When CoMnVS4 (Cm) (spins up-up-down) is calculated with DFT-PBEsol, the lattice constant a is 11.59 Å, the lattice constant b is 3.152 Å, the lattice constant c is 5.632 Å, the density is 5.219 g/cm³ and the mean distance to the nearest neighbour is 2.238 Å.
When Cr2TaMoC4 (Pmm2) (Pmm2 order with 44% unlike pairs) is calculated with DFT (r2SCAN), the lattice constant a is 2.863 Å, the lattice constant b is 5.511 Å, the lattice constant c is 4.895 Å, the density is 9.223 g/cm³ and the mean distance to the nearest neighbour is 2.098 Å.
We ran hybrid DFT (HSE06) on BaCrO4 (I41/a) (at 10 GPa) and found that its lattice constant a is 5.130 Å, its lattice constant c is 12.76 Å, its density is 5.010 g/cm³, its mean distance to the nearest neighbour is 1.789 Å, its shortest distance from Ba to its first shell of neighbours is 2.644 Å and its longest distance from Ba to its first shell of neighbours is 2.687 Å. Experimentally, BaCrO4 (phase not stated) at ambient pressure has a density of 4.498 g/cm³ (288 K, orthorhombic).
When NpCl3 (P63/m) is calculated with DFT-PBEsol, the lattice constant a is 7.291 Å, the lattice constant c is 4.212 Å, the density is 5.881 g/cm³ and the mean distance to the nearest neighbour is 2.856 Å. As measured, it has a = 7.42, c = 4.282 Å (hexagonal) and a density of 5.58 g/cm³ (given as specific gravity).
We ran hybrid DFT (HSE06) on Cu4Zn2SiGeS8 (C2) (+3% uniaxial strain along [010]) and found that its lattice constant a is 7.446 Å, its lattice constant b is 10.77 Å, its lattice constant c is 7.452 Å, its density is 4.123 g/cm³, its mean distance to the nearest neighbour is 2.241 Å and its shortest distance from S to its first shell of neighbours is 2.149 Å.
When Fe5PdNi6 (Cmmm) (-4.5% uniaxial strain along [100]) is calculated with DFT-PBEsol, the lattice constant a is 3.373 Å, the lattice constant b is 10.88 Å, the lattice constant c is 7.218 Å, the density is 9.246 g/cm³, the mean distance to the nearest neighbour is 2.440 Å and the shortest distance from Ni to its first shell of neighbours is 2.409 Å.
We ran HSE06+D3 on CO2-III (remark: doubtful: two programs disagree under rVV10) and found that its lattice constant a is 5.583 Å and its lattice constant b is 4.968 Å.
When Pd3Au2Ga2 (C2/m) is calculated with DFT-PBEsol, the lattice constant a is 7.456 Å, the lattice constant b is 4.323 Å, the lattice constant c is 7.231 Å, the density is 12.94 g/cm³, the mean distance to the nearest neighbour is 2.599 Å and the β of the conventional cell is 110.1 °.